Calculated properties

We ran DFT (PBE) on SrCaAl4Si4 (space group P2/m) (-3% biaxial strain in the (001) plane) and found that its volume is 21.0 Å³/atom.

When Ta2NbCN2 (space group Pm) is calculated with MACE-MPA-0 (machine-learned potential), the volume is 11.7 Å³/atom.

We ran DFT (PBEsol) on Gd2MnCoPb2 (space group P-4m2) and found that its volume is 22.6 Å³/atom.

We ran MACE-MPA-0 (machine-learned potential) on SrBaHfZrO6 (space group P4/mmm) and found that its volume is 14.8 Å³/atom.